Computed values

gas-phase dissociative ionization e⁻ + tBu-dad → (CH3)2CNCHCHNC(CH3)3⁺ (rearranged) + CH3 + 2 e⁻, parent molecule: 1,4-di-tert-butyl-1,4-diazabutadiene by PBE0-D3(BJ)//ωB97X-D3(BJ) => thermodynamic threshold energy at 0 K 8.10 eV
monoclinic (P21/c) ZrO2 with Ti on 6.25% of the cation sites, clamped to the polar phase's (111) plane at +3% biaxial strain, in its own lowest orientation, one quasi-random Zr30Ti2O64 cell by r²SCAN+rVV10 => cell volume divided by the number of cation sites 34.06 Å3, (σxx + σyy)/2 with z along the plane normal, tensile positive 1.0 GPa
a bilayer of WSSe (Se-W-S from the bottom) on WSe2 sliding from AbA BcB to AbA CaC stacking, sites lettered from the bottom, anions in capitals, strained to a common lattice by DFT-LDA (remark: not checked against measurements) => maximum shear stress along the interlayer sliding path out of AbA CaC 536 MPa
MoBr₄(ads) → MoBr₃(ads) + Br(ads) on Mo(110) at a N precoverage of 8.0 nm⁻², lateral cell area: 1.12 nm² by r²SCAN+rVV10//rev-vdW-DF2 (remark: this method puts whole depositions too far uphill; the layer rearranges into a higher form than its reference, and a lower one may exist; an adsorbed state may be short-lived; it may split as it lands) => reaction energy for separately adsorbed reactants and products -0.25 eV
Al2O3 on GaN(0001), O atom (bonded to 3 Al at 1.70 to 1.88 Å; 5.0 Å from the defect's centre; 5.1 Å into the amorphous Al2O3 from the interface at the Ga face (0001) of GaN) at an O vacancy (charge 0; 3.6 Å into the amorphous Al2O3 from the interface at the Ga face (0001) of GaN) in a stack by r²SCAN ΔSCF on HSE06 geometries (remark: atoms' shifts narrowly missed their lab check; one small model of the interface; the glass has partly ordered) => O 1s core-level shift with respect to the mean binding energy in the interior of a-Al₂O₃ without the defect -0.79 eV
GaAl₇N₈ (Cm, no. 8), aluminum-site chromium (Cr_Al), ordered compound, not a random alloy, Wyckoff site 4b, 4 × N at d_avg = 1.89 Å by DD-RSH-CAM (remark: less sure for a partly filled d or f shell; a charge may not be stable; this method missed its lab check) => transition level ε(-1/-2) measured from the VBM 5.95 eV, transition level ε(-1/-2) measured down from the CBM 0.04 eV
product-side complex on the gas-phase ligand-exchange pathway from IrF₆ + Al(CH₃)₃ to Ir(CH₃)F₅ + Al(CH₃)₂F, on the quartet potential energy surface by ωB97X-D3(BJ) => distance between the Al and F atoms that become bonded in the reaction 1.66 Å, Al-F MBO (bond formed on reaction) 1.09
one In atom on free-standing monolayer 1H-MoS2 with one Mo vacancy by RPBE on r²SCAN+rVV10 geometries (remark: the same calculation in r2SCAN+rVV10 missed its lab check) => maximum binding energy over all sites, relative to the free atom (positive = bound) 3.32 eV, penetration transition-state energy vs. free atom -2.26 eV, energy relative to an adatom on the pristine sheet at its deepest site -2.65 eV, energy change from an adatom on the pristine sheet to the transition state for crossing the sheet -1.59 eV
H-terminated Si(100)-(2×1) with one H per dimer atom, reaction Si-H* + AlMe2(OiPr) → Si-Me* + AlHMe(OiPr) (ligand's swap with surface hydrogen), lateral cell size 1.18 nm² by r²SCAN+rVV10 (remark: not checked against measurements) => E(pre-reaction complex) − E(surface) − E(gas-phase reactant) -0.55 eV, net energy change from isolated reactants to isolated products 0.02 eV, ΔE_rxn from separated reactants to products still adsorbed on the surface -0.34 eV, energy required to desorb the gaseous product 0.36 eV
gaseous SeH(SH), name: hydrido(sulfanyl)selenium by PBE0-D3(BJ)//ωB97X-D3(BJ) (remark: not checked against measurements) => vertical IE 9.51 eV, adiabatic ionisation potential (AIP) 8.67 eV, adiabatic electron affinity Eea 0.95 eV, anion vertical electron detachment energy (VEDE) 2.24 eV
gas-phase dissociation CuCl(SMe2) → CuCl + Me2S by PBE0-D3(BJ)//ωB97X-D3(BJ) (remark: not checked against measurements) => bond dissociation energy D_0 1.81 eV
rutile-type TiO₂–SnO₂ superlattice with (101) interfaces, 1 and 1 cation planes in turn, stress-free, space group Pc, the ideal rutile cell's axes, single domain at 0 K and fixed strain by DFT (PBEsol) (remark: the same calculation in r2SCAN+rVV10 missed its lab check; the cell is polar, so this may be a frozen ferroelectric's response; undoped rutile TiO2 comes out much too soft) => k value normal to the layers between fields of ±1 MV/cm 24.2, ΔP⊥ at an out-of-plane field of 1 MV/cm 2.06 μC/cm2, stored energy density at an out-of-plane field of 1 MV/cm 1.03 J/cm³
gaseous NiCp2⁺, doublet, cation of: bis(cyclopentadienyl)nickel by ωB97X-D3(BJ) (remark: a structure keeps a stray imaginary mode) => min. Ni-C distance (centre to ligand) 2.057 Å, longest Ni(center)–C(ligand) distance 2.126 Å, centroid–Ni–centroid angle of the Cp rings 180 °
Cu (Fm-3m), Ti-B pair (Ti on Cu's site and interstitial B), 108-site supercell, 2.14 Å apart, sharing 4 host neighbours, B beside 5 Cu by RPBE on rescaled r²SCAN geometries (remark: not checked against measurements; the lone B has another site of nearly the same energy) => binding energy Eb (positive values indicate an attractive interaction) 0.199 eV
the gas-phase reaction GeCl3(NHEt) → GeHCl3 + HN=CHMe by transition-state theory on ωB97M(2)//PBE0-D3(BJ) (remark: not checked against measurements) => log10 of the HPL rate constant k∞ in s⁻¹ at 200 °C -19.3, log10 of the HPL rate constant k∞ in s⁻¹ at 300 °C -13.6, log10 of the HPL rate constant k∞ in s⁻¹ at 400 °C -9.6
gas-phase reaction AlFI2 → AlFI + I by a collision-limit estimate on ωB97M(2)//PBE0-D3(BJ) with Lindemann falloff (remark: not checked against measurements) => log10 of an upper bound on the rate constant in s⁻¹ at 300 °C, in 100 Pa of N₂ -16.8
monolayer SnTe (SnS type), +1% in-plane biaxial strain, relaxed starting from a polar phase by r²SCAN+rVV10 (remark: not checked against measurements) => minimum Sn–Te distance for 5-fold coordinated Sn 2.90 Å, longest Sn–Te bond distance at the 5-coordinate Sn site 3.45 Å
one Ir atom on free-standing graphene with a divacancy whose 4 rim atoms are each terminated by one H by r²SCAN+rVV10 (remark: not checked against measurements; leaving the opening costs more; a lower state that displaces an atom of the sheet isn't counted) => penetration barrier through the sheet from the most stable site 1.84 eV
amorphous Si3N4 with 4.3 NH2 and 4.3 NH per nm², reaction [C5H7O2]* + HfCp2Me2 → Me* + [C5H7O2]Hf(C5H5)2Me (HfCp2Me2 = bis(cyclopentadienyl)dimethylhafnium) at a full inhibitor layer of acetylacetone (enol) (bound by Hacac + NH2* → C5H7O2* + NH3; 3.4 per nm²), 1.16 nm² cell, gas at 10 Pa by transition-state theory on ωB97M-V//r²SCAN+rVV10 (remark: not checked against measurements; from a constrained structure, not a true saddle; its edge-sharing tetrahedra may be unusually reactive; one patch of a glass that a learned potential made; the slab has a lower form; with estimated vibrations) => activation energy for reaction out of the adsorbed state from the Arrhenius equation at 250 °C 5.11 eV, log10 of the forward rate constant from the adsorbed state (s⁻¹) at 250 °C -38.3, log10 of the reaction probability per surface collision at 250 °C -49.0
amorphous HfO2 with 6.7 OH per nm², then modified (OH replaced by F: 0.8 per nm²), recoil ejection of HfF from the surface, whole HfF group kicked along the outward surface normal, 6 Hf–O bonds to the surface, group's Hf atom 1.67 Å below the topmost atom, 1.19 nm² cell, 0 K by r²SCAN molecular dynamics (remark: not checked against measurements; a learned potential made the glass) => estimated final outward KE of escaped HfF(OH)₄ following a recoil of 17.28 eV 2.32 eV, estimated final outward KE of escaped HfF(OH)₄ following a recoil of 28.8 eV 12.49 eV
interstitial H in amorphous InGaZnO4 of low density (5.24 g/cm³), mean over sites by r2SCAN meta-GGA (remark: a learned potential made the glass; not checked against measurements; the RPA puts such levels lower in energy; some of its traps are shallow in r2SCAN, and may ionise in a larger cell) => transition level ε(+1/-1) measured down from the CBM -0.62 eV, Ec − E(+1/-1), both charge states taken after any downhill hop -0.62 eV
wolfram (Im3̄m, no. 229), C–vacancy complex, nearest neighbors of C: 5 W by r²SCAN+rVV10 on rescaled r²SCAN geometries (remark: not checked against measurements) => vacancy trapping energy of interstitial carbon neglecting zero-point energy (positive when trapping is favorable) 2.18 eV, C–vacancy binding energy (relative to interstitial C, positive for attraction, with r2SCAN ZPE correction) 2.20 eV
TiN(100) (clean surface), reaction Ru(chd)(CO)3 → C9H7O3Ru* + H* (by C-H scission, with the H going to the surface's N; Ru(chd)(CO)3 = tricarbonyl(1,3-cyclohexadiene)ruthenium), slab cell with a surface area of 1.16 nm² by rev-vdW-DF2//r²SCAN+rVV10 (remark: not checked against measurements) => ΔE, separated reactants → adsorbed products -0.01 eV
Li₂AgSn (F4̄3m, no. 216), at the r2SCAN equilibrium geometry by r²SCAN + Boltzmann transport with a constant relaxation time (remark: this method missed its lab check on Hall coefficients for a constant mean free path) => ordinary low-field Hall coefficient RH at 295 K (negative for electrons) 2.14 ×10⁻¹⁰ m³/C
cleavage of gaseous (CuBr)2 into the monomer anion CuBr⁻ and a neutral CuBr monomer upon electron capture by ωB97M-V//ωB97X-D3(BJ) (remark: not checked against measurements) => thermodynamic threshold energy at 0 K 0.95 eV
Al3Sc, (243) surface, L12 structure, unreconstructed, vicinal to (111), second lowest-energy edge termination in PBEsol at midway chemical potentials, whose least coordinated atom is Al with 6 neighbours, with 0.33 fewer Sc atoms per period than the crystal and its terraces would have by RPBE on rescaled PBEsol geometries (remark: not checked against measurements) => WF 4.2 eV
amorphous indium gallium oxide (1:2 In:Ga) with one O replaced by F, per-site values, averaged by DD-PBE0 (remark: a learned potential made the glass; not checked against measurements) => incorporation energy of ½F₂ into the O vacancy (initial charge 0, final charge +1, Fermi energy at the CBM, negative if exothermic) -3.83 eV, incorporation energy of ½F₂ into the O vacancy (initial charge +2, final charge +1, Fermi energy at the CBM, negative if exothermic) -5.07 eV
*CH₃C(CH₃)CH₃ → *CH₃C(CH₂)CH₃ + *H on RuAl(100) (Al-terminated) by optB88-vdW//rev-vdW-DF2 (remark: not checked against measurements) => reaction energy for separately adsorbed reactants and products 0.33 eV
amorphous ternary oxide containing indium and zinc in a mole ratio of 5 to 1, O atom (bonded to 4 In; 3.84 Å from the defect) at an O vacancy (charge +2; the missing O was bonded to 4 In; nearest metals In at 2.3 Å, In at 2.5 Å, In at 2.6 Å, In at 2.7 Å and Zn at 3.2 Å) by LAK on r²SCAN geometries (remark: such values missed their lab check; a learned potential made the glass) => ¹⁷O quadrupolar coupling constant C_Q -2.99 MHz
SiF₂ adsorbed on hydroxylated monoclinic ZrO₂(1̄11) with 4.5 × 10¹⁴ bridging OH per cm², non-dissociative adsorption, θ = 0.75 nm⁻² by r²SCAN+rVV10 (remark: a bond of the surface opens) => shortest adsorbate–surface Si–Zr distance 2.74 Å, shortest adsorbate–surface F–Zr distance 2.42 Å, shortest adsorbate–surface Si–O distance 1.76 Å, largest change in silicon-fluorine bond length on adsorption 0.113 Å
0.25 ML O(fcc)/Ir(111)-(2×2), surface Ir atom (bonded to H and 9 Ir; 1.2 Å below the adsorbate-free surface's top heavy atom; one of 2 alike) beside intact adsorbed HfCp(NMe2)3, adsorbate coverage of 0.98 per nm² by r²SCAN on r²SCAN+rVV10 geometries => ground-state Bader charge of Ir -0.04 e, Bader charge of Ir with the core hole (hole charge included) -0.21 e
6-atom Ta nucleus on a Ru(0001) substrate, no reaction with the surface by DFT (PBEsol) (remark: the same calculation in r2SCAN+rVV10 missed its lab check; a larger cell may hold a lower, longer shape) => energy of the heaped or upright form less the flat-lying form 1.45 eV